First-principles data

Compound	System	Functional	Remark	Result
magnesium-doped germanium (Fd-3m) with a substitutional dopant concentration of 3.4×10²⁰ cm⁻³ (0.781 at.%)	periodic array of neutral dopants, at the undoped r2SCAN lattice, conduction band edge taken at L	r²SCAN	the same calculation in HSE06 missed its lab check	change from spin-orbit coupling in the optical effective mass (undoped host with as many holes in rigid bands) 14 %
ZnO (hexagonal, P63mc) with 6.25% Mo occupancy on the Zn site (2.6×10²¹ cm⁻³)	periodic array of neutral dopants, at the undoped r2SCAN lattice, site symmetry m	r²SCAN	the same calculation in HSE06 missed its lab check; another form is close in energy, and other methods may prefer it	change from spin-orbit coupling in the optical effective mass (undoped host with as many electrons in rigid bands) 0.0 %
ZnO (hexagonal, P63mc) with 6.25% Tl occupancy on the Zn site (2.6×10²¹ cm⁻³)	neutral dopants in a periodic supercell, undoped r2SCAN lattice parameters	r²SCAN	the same calculation in HSE06 missed its lab check	change from spin-orbit coupling in the optical effective mass (undoped host with as many electrons in rigid bands) 0.0 %